Crystal	Case	Functional	Remark	Thermodynamic charge transition level ε(+4/0) relative to the valence band maximum of monolayer WS2 [eV]
S_O defect near the amorphous HfO2/1L WS2 interface	a-HfO2 side, 3.0 Å from interface 1, site with 3 Hf nearest neighbors	TASK	one site in one model; includes a wider rearrangement of the stack; not converged with the cell's size; the same calculation in HSE06 missed its lab check	0.72